1. SiO2(101) (α-cristobalite, 4.9 single silanols/nm²), band of the O-H stretch of weakly hydrogen-bonded OH bonded to Hf and Si (mixed with the O-H stretch of hydrogen-bonded OH bonded to Si; one mode per cell) at the reacting site after the step O-HfCl3* + Me2NNH2 → O-HfCl2(NHNMe2)* + HCl (earlier: HfCl4 binds at O-H and loses Cl as HCl), slab model with a cell area of 1.6 nm²: r²SCAN+rVV10 (remark: not checked against measurements; the product may have lower forms) absolute IR intensity A per cell (E-field perpendicular to the surface) 78 km/mol